Calculated properties

r2SCAN meta-GGA gives CaFe₃O₅ (space group Cmcm) a density ρ of 5.06 g/cc, a ΔE vs. competing phases of 21 meV atom⁻¹ and an atomisation energy per atom of 5.35 eV atom⁻¹.
r2SCAN meta-GGA gives K2CuAsSe4 (space group Fddd) a formation energy of -0.68 eV atom⁻¹.